In3SbBi2 (No. 25), +2% biaxial (001) strain at constant perpendicular cell length by PBE+D3 (remark: doubtful) => electronic density of states near the Fermi level (within about 0.4 eV) 0.308 states/eV per atom, strain energy 6.721 meV/atom